Calculated properties

Compound & Symmetry & Case & Theory & Remark & Result \\
\hline
t-ZrO$_{2}$ (101) slab in vacuum (P42/nmc, 6 cation layers) & - & Miller indices based on a 3.6 × 3.6 × 5.2 Å unit cell, unpassivated, 1 Ca_Zr + 1 V_O per 45 Å² cell, Ca in the first subsurface cation layer & one-shot HSE06 on r2SCAN+rVV10 orbitals and geometries & not checked against measurements; the k-mesh can miss a band edge & ionisation energy (face near the dopants) 7.02 eV; ionisation energy (far face) 7.89 eV; electron affinity (face near the dopants) 1.54 eV; electron affinity (far face) 2.40 eV; calculated band gap (counting any surface states) 5.5 eV \\
S_N at an interfacial N dangling bond with three Ga back-bonds in Si$_{3}$N$_{4}$ on the polar faces of GaN & - & 1.0 Å into the GaN from its (000-1) nitrogen-face interface with Si$_{3}$N$_{4}$ (interface 2) & hybrid DFT (HSE06) & one site in one model; the defect moves or rebonds away from this site; not checked against measurements & passivation reaction energy (negative if exothermic) exchanging atoms with orthorhombic S8 and N2 molecules (Fermi level at mid-gap of GaN) -0.57 eV \\
surface reaction Al(CH3)2ClF(ads) + RuF4(ads) → Ru(CH3)F4(ads) + Al(CH3)ClF(ads) on Al/Ru-terminated RuAl(110) & - & - & rev-vdW-DF2 & this method missed its lab check; an adsorbate has partly split; only an estimate, as no saddle converged; further bonds break past the saddle & activation barrier from the separately adsorbed reactants 1.08 eV \\
ordered Mg$_{0.25}$Zn$_{0.75}$Se & P-43m & $\mathrm{Er_{Zn}}$ center, alloy with ordered site occupancies, growth conditions best suited to forming the defect, μ_Er − μ_Er(elemental) = -2.82 eV, μ_Zn − μ_Zn(elemental) = 0 eV & r2SCAN with HSE06 band edges & the guest's 4f shell is frozen; not checked against measurements & formation energy with Fermi level at valence band top (charge +1) -0.53 eV; formation energy with Fermi level at valence band top (charge -1) 5.20 eV; formation energy with Fermi level in mid gap 0.79 eV \\
reaction 5 TiCpCl3(g) + 7 SiH3N(CH3)2(g) → Ti5Si3(s) + 4 cyclo[CH(SiH3)CHCHCHCH](g) + CpH(g) + 7 CH3NCH2(g) + 15 HCl(g) & - & - & ωB97M(2) with measured sublimation enthalpies and rev-vdW-DF2's formation energy of the solid & the same calculation in ωB97M-V missed its lab check & reaction enthalpy at 298 K 25.43 eV \\
near-interface Si dangling-bond defect (two Ge neighbors, one O neighbor) in HfO$_{2}$/SiO$_{2}$/strained Si$_{0.75}$Ge$_{0.25}$(001) (lattice-matched in plane to Si) & - & 0.4 Å into the Si0.75Ge0.25 from interface 4, the lower (001) face of Si0.75Ge0.25 against SiO2, total charge 0, reaction: Si• + HF → Si-F + H & r2SCAN+rVV10 & one path at one site in one model; the released atom ends up bonded, not free; an end point may not be fully relaxed; more than one step, with one saddle converged; not checked against measurements & reverse barrier 2.66 eV \\
a Ga dangling bond (backed by two As and one O) near the interface of Al2O3 on cation-terminated In0.5Ga0.5As(001) & - & 0.5 Å into the In0.5Ga0.5As from interface 1, the upper cation-terminated (001) face of In0.5Ga0.5As against Al2O3, total charge 0, reaction: Ga-H → H in one of that atom's back bonds & DFT (r2SCAN) & one path at one site in one model; the bonds that change differ from those named; not checked against measurements & forward barrier 1.33 eV; reverse barrier 0.05 eV; reaction energy (final less initial state) 1.29 eV \\
interstitial Ge in amorphous Cu$_{50}$Zr$_{50}$ & - & relaxation started from the biggest holes in the network, averaged over sites & RPBE on r2SCAN geometries & not checked against measurements; a learned potential made the glass & solution energy (against bulk Ge) -0.86 eV \\
a-InGaZnO (In:Ga:Zn = 4:1:1) & - & O atom (bonded to 1 In, 1 Ga and 1 Zn; 2.65 Å from the defect) at an O vacancy (charge 0; the missing O was bonded to 2 In, 1 Ga and 1 Zn; nearest metals Zn at 1.7 Å, Ga at 2.0 Å, In at 2.4 Å, In at 2.6 Å and Ga at 3.2 Å) & DFT (r2SCAN) & not checked against measurements; a learned potential made the glass; with the core hole its sign may differ & initial-state O 1s binding-energy shift (relative to its element's mean in the defect-free film) 0.28 eV; initial-state O 1s binding-energy shift (relative to the same atom without the defect) 0.42 eV \\
hydroxylated α-Al2O3(0001), with 15.3 bridging OH per nm² & - & band of the antisymmetric C-H stretch of CH3 bonded to Si (the higher in wavenumber of 2 such; 2 modes per cell) at the reacting site after the step O-H* + O-SiMe2(NMe2)* → (O)2SiMe2* + HNMe2 (earlier: SiMe2(NMe2)2 binds at O-H and loses NMe2 as HNMe2), 1.4 nm² cell & r2SCAN+rVV10 & such values missed their lab check in r2SCAN+rVV10; the product may have lower forms & harmonic wavenumber of the band's lowest mode 3118 cm-1; harmonic wavenumber of the band's highest mode 3140 cm-1 \\
amorphous In-Ga-Zn oxide (In:Ga:Zn = 1:3:6) & - & O atom (neighbours Zn at 1.90 Å (which has 4 O), Zn at 1.92 Å (4 O), Zn at 1.96 Å (4 O), Zn at 2.34 Å (4 O); 2.35 Å from the defect) at an O vacancy (charge 0; the missing O was bonded to 1 Ga and 3 Zn; nearest metals Zn at 1.5 Å, Ga at 1.6 Å, Zn at 2.0 Å, Zn at 2.7 Å and Zn at 3.5 Å) & HSE06 on r2SCAN geometries & such values missed their lab check; a learned potential made the glass & quadrupole coupling C_Q of ¹⁷O 1.67 MHz; field-gradient asymmetry η 0.54 \\
CoSi2 & Fm-3m & Cr migration by the interstitial mechanism & DFT (r2SCAN) & not checked against measurements & migration barrier (in all three dimensions) 3.22 eV; solution energy at the highest saddle (against bulk Cr) 2.70 eV \\
reaction [Zn(CH$_{2}$N$_{5}$)(H$_{2}$O)$_{5}$]⁺ ⇌ [Zn(CH$_{2}$N$_{5}$)(OH)(H$_{2}$O)$_{3}$] + H$_{2}$O + H⁺ in aqueous solution & - & ligand, in any protonation state: 5-aminotetrazolate & DLPNO-CCSD(T)/CBS//B3LYP-D4 plus ωB97M-V/SMD solvation with no outer waters and a literature proton hydration energy & the same calculation in ωB97M-V/SMD missed its lab check; the method's mean absolute error on like measurements is 4.4 log units & pKa at 25 °C 7.3 \\
clean (110) face of GeO$_{2}$ in the tetragonal rutile structure & - & etch step Br2(g) → Br (on 1 Ge) + Br (on 1 O) (Br2 breaking its Br-Br bond), computational cell spanning 1.07 nm² in the surface plane & r2SCAN+rVV10 & may be too low, as electrons may enter the slab's coarsely sampled conduction band; sensitive to the slab's thickness; so low a frequency is only rough & lower bound on the transition state's imaginary frequency 98 cm-1 \\
Co-for-Si substitution at the (101) twin boundary of MnP-structure NiSi & - & GB solute coverage = 1.98 atoms nm⁻² & LDA + Landauer transport & the same calculation in r2SCAN missed its lab check on pure metals' clean boundaries; a lower structure may exist; what a magnetic solute adds depends strongly on the functional; may not be converged & specific resistance of one spin channel alone (spin up) 5.21 fΩ m²; specific resistance of one spin channel alone (spin down) 5.69 fΩ m² \\
sinoite (Si$_{2}$N$_{2}$O) & - & $\mathrm{Sb_{i}}$ center, lowest-energy structure on the migration pathway & DD-r2SCAN & a rival form or path lies close; not checked against measurements & relaxation volume (charge -1, Fermi level at the valence band top) 20.1 Å³; relaxation volume (charge -1, Fermi level at the conduction band bottom) 9.9 Å³ \\
gaseous RuCp(dmpd) & - & name: (cyclopentadienyl)(2,4-dimethylpentadienyl)ruthenium & binary-encounter-Bethe (BEB) theory on Hartree-Fock orbitals with an ωB97M-V threshold & not checked against measurements & total electron-impact ionization cross section at 8 eV 0.177 Å² \\
a regular Ge-Ge bond with added 2 H near the interface of nitrided GeO2 on Ge(001) & - & 1.1 Å into the Ge from interface 2 & hybrid DFT (HSE06) & one site in one model; shallow levels aren't counted; the passivant doesn't stay bonded at the defect; its depth differs with its charge & stable charge with the Fermi level at the VBM of Ge 2 e; stable charge with the Fermi level at the CBM of Ge 0.00 e \\
amorphous In-Ga oxide (In:Ga = 3:1) & - & O atom (neighbours Ga at 1.82 Å (which has 4 O), Ga at 1.84 Å (5 O), In at 2.14 Å (6 O)), defect-free, quenched sample 7, 1 eV broadening, energy scale calibrated to ZnO's measured peak & r2SCAN with a full core hole & such values missed their lab check; a learned potential made the glass & onset of the O K-edge absorption (where the cross-section reaches 0.25 Mb) 532.49 eV; centroid of the O K-edge absorption (over 528 to 548 eV) 538.89 eV; peak energy of the O K-edge absorption (1st of 2 peaks) 535.4 eV; peak energy of the O K-edge absorption (2nd of 2 peaks) 539.9 eV \\
amorphous oxide of Ga and Zn in the atomic ratio 1:1 & - & O atom (bonded to 3 Ga; 2.66 Å from the defect) at an O vacancy (charge 0; the missing O was bonded to 2 Ga and 1 Zn; nearest metals Ga at 1.7 Å, Zn at 1.9 Å, Ga at 2.9 Å, Ga at 3.0 Å and Ga at 3.6 Å) & DFT (r2SCAN) & not checked against measurements; a learned potential made the glass; includes a lasting rearrangement of the glass; with the core hole its sign may differ & initial-state O 1s binding-energy shift (relative to its element's mean in the defect-free film) 0.78 eV; initial-state O 1s binding-energy shift (relative to the same atom without the defect) 0.03 eV \\
gaseous SnF4(NCMe) & - & name: (acetonitrile)tetrafluorotin & binary-encounter-Bethe (BEB) theory on Hartree-Fock orbitals with an ωB97M-V threshold & not checked against measurements; its ionization threshold is unsure & electron-impact ionization rate coefficient (Maxwellian electrons, kT = 2 eV) 3.9e-17 m³/s \\
amorphous sp² network of BN & - & reaction B-N + HBr → B-Br + H-N of one molecule with one B-N bond, one typical bond, r = 1.48 Å, θ(B–N–B) = 105°/108° to it, nearest neighbors of attacked B: 3 N, of leaving N: 3 B & PBE0-D3(BJ) on r2SCAN+rVV10 geometries & the glass is a bond-switching model & calculated gap of the cell at Γ (before the molecule comes) 4.25 eV; calculated gap of the cell at Γ (with the molecule beside it, before it reacts) 4.20 eV; calculated gap of the cell at Γ (in the product) 4.35 eV \\
reaction of TaH$_{2}$Br$_{3}$ with H$_{2}$ to form TaH$_{3}$Br$_{2}$ and HBr in the gas phase & - & - & ωB97X-D3(BJ) & - & Ta-Br distance (reacting bond in the first reactant) 2.41 Å; Ta-Br Mayer bond order (reacting bond in the first reactant) 1.18; Hirshfeld charge on the Ta in the first reactant 0.48 e; H-H distance (reacting bond in the second reactant) 0.76 Å; H-H Mayer bond order (reacting bond in the second reactant) 1.00 \\
near-interfacial V_O defect with one F atom added, a-Hf$_{0.5}$Zr$_{0.5}$O$_{2}$ on a-SiO$_{2}$ & - & a-Hf$_{0.5}$Zr$_{0.5}$O$_{2}$ side of interface 1, d = 1.2 Å & HISS & one site in one model; a nearby site is lower; a lower state of another sort isn't counted; a lower structure may be missing; not checked against measurements & passivation reaction energy (negative if exothermic) exchanging atoms with F2 molecules (Fermi level at mid-gap of amorphous Hf0.5Zr0.5O2) -4.78 eV; passivation reaction energy (negative if exothermic) from HF, releasing 1/2 H2 (Fermi level at mid-gap of amorphous Hf0.5Zr0.5O2) -1.74 eV \\